Calculated properties

According to PBE, a two-dimensional structure of Sc4Sb4SeS5Te6 (remark: doubtful: it includes the strain energy of another functional's geometry) has a mixing energy relative to isostructural Sc2Sb2Se3Te3 and Sc2Sb2S3Te3 sheets of -3.769 meV atom⁻¹.
At the PET-OMat-S (machine-learned potential) level, a two-dimensional structure of Sc2Sb2SeS2Te3 shows a mixing energy relative to isostructural Sc2Sb2Se3Te3 and Sc2Sb2S3Te3 sheets of -7.818 meV atom⁻¹.